crystal & case & method & remark & ¹¹⁵In nuclear quadrupole coupling constant (C_Q) [MHz] \\
\hline
amorphous InGaZnO$_4$ with a low mass density of 4.75 g cm⁻³ & In atom (bonded to 5 O at 2.07 to 2.19 Å), non-defective cell, melt-quench realization 3 & r2SCAN with semicore states & such values missed their lab check, which had only other elements; a learned potential made the glass & 253 \\